Ta2NbCN2 [#8], neutral Ta vacancy (site 3 of 4), 36-atom host supercell by r2SCAN => density of states N(E) averaged over approximately EF ± 0.4 eV 0.387 states/eV per atom
La2AgSi3 [Fmmm], neutral La vacancy (next to 2 Ag and 10 Si), 24-atom cell by LDA => density of states N(E) averaged over approximately EF ± 0.4 eV 0.444 states/eV per atom
ScZr2Al [#123], Mn dopant on a Zr site, site fraction 1/16 by PBEsol => density of states N(E) averaged over approximately EF ± 0.4 eV 0.986 states/eV per atom, spin polarization near the Fermi level 0.78 %, highest spin moment of any atom 3.240 μB
TiV2NiSi2 [R-3m], neutral Ti vacancy, 24-atom cell by HSE06 => density of states N(E) averaged over approximately EF ± 0.4 eV 0.567 states/eV per atom
HfZr4N5 [I4/mmm], Nb substituting for Zr (site 2 of 2), 12.5% Nb by r2SCAN => density of states N(E) averaged over approximately EF ± 0.4 eV 0.335 states/eV per atom
MoPtNi4 [#216] by HSE06 => density of states N(E) averaged over approximately EF ± 0.4 eV 0.640 states/eV per atom
Ta2Mo2SSe7 [#6] by rVV10 => density of states N(E) averaged over approximately EF ± 0.4 eV 0.570 states/eV per atom
Sc6Sb2P [#189] by HSE06 => density of states N(E) averaged over approximately EF ± 0.4 eV 0.750 states/eV per atom, shear modulus (VRH average) 62.85 GPa, Young's modulus (Voigt–Reuss–Hill average) 152.5 GPa, elastic constant C11 170.5 GPa, elastic constant C12 47.08 GPa, elastic constant C13 51.25 GPa
Ru5Co7 [#187], Fe dopant on a Co site (site 2 of 4), 4.76% Fe-doped by r2SCAN => density of states N(E) averaged over approximately EF ± 0.4 eV 0.991 states/eV per atom, spin polarization near the Fermi level -27.95 %, net μ_spin per cell 37.29 μB, highest spin moment of any atom 3.007 μB
AgSO4 (silver(II) sulfate) [#82], N dopant on an O site, site fraction 1/16 by r2SCAN => density of states N(E) averaged over approximately EF ± 0.4 eV 0.314 states/eV per atom
AuCu2GaS4 [I-42m], neutral S interstitial, 32-atom cell by r2SCAN => density of states N(E) averaged over approximately EF ± 0.4 eV 0.519 states/eV per atom
TaNb2MoCo8 [P3m1], Ir substituting for Co (site 2 of 4), 1 in 24 by BEEF-vdW => density of states N(E) averaged over approximately EF ± 0.4 eV 1.473 states/eV per atom, spin polarization near the Fermi level -4.69 %, net μ_spin per cell 6.801 μB, highest spin moment of any atom 0.612 μB
In7AsSb6 [#160], neutral In vacancy (site 7 of 7), 42-atom host supercell by r2SCAN => density of states N(E) averaged over approximately EF ± 0.4 eV 0.229 states/eV per atom
Ti2Sn3S6Se4 [P-1], Cl substituting for S (next to 1 Ti), 1 in 12 by r2SCAN+D3(BJ) => density of states N(E) averaged over approximately EF ± 0.4 eV 0.127 states/eV per atom
LaIrSbO [P4/nmm] by HSE06 => density of states N(E) averaged over approximately EF ± 0.4 eV 0.271 states/eV per atom
Hf3ZrMo4Si4 [#6] by AM05 => density of states N(E) averaged over approximately EF ± 0.4 eV 0.463 states/eV per atom
Ca2PtZn3Ga4 [#115], Zr dopant on a Ca site, site fraction 1/8 by HSE06 => density of states N(E) averaged over approximately EF ± 0.4 eV 0.341 states/eV per atom
Hf5S2Se6Te2 [#156], As dopant on a Te site (site 1 of 2), site fraction 1/6 by HSE06+D3(BJ) => density of states N(E) averaged over approximately EF ± 0.4 eV 0.081 states/eV per atom
Mo2Ir5Pt [#38] by r2SCAN => density of states N(E) averaged over approximately EF ± 0.4 eV 0.743 states/eV per atom, mixing enthalpy with respect to P63/mmc MoIr3 and P63/mmc MoPt3 32.26 meV atom⁻¹
HfZr5GaBi2 [#38] by rev-vdW-DF2 => density of states N(E) averaged over approximately EF ± 0.4 eV 0.472 states/eV per atom
Mg2LaCo9 [#166], Fe dopant on a Co site (6-fold site), 3.7% Fe-doped by r2SCAN => density of states N(E) averaged over approximately EF ± 0.4 eV 0.929 states/eV per atom, spin polarization near the Fermi level -68.10 %, net μ_spin per cell 41.69 μB, highest spin moment of any atom 2.643 μB
AlB2-type molybdenum diboride, Al dopant on a Mo site, site fraction 1/8 by optPBE-vdW => density of states N(E) averaged over approximately EF ± 0.4 eV 0.451 states/eV per atom
Ti35Sn [#191] by PBEsol => density of states N(E) averaged over approximately EF ± 0.4 eV 1.135 states/eV per atom
CaBi2RuO6 [#146] by PBEsol => density of states N(E) averaged over approximately EF ± 0.4 eV 0.367 states/eV per atom, spin polarization near the Fermi level -68.74 %, highest spin moment of any atom 1.135 μB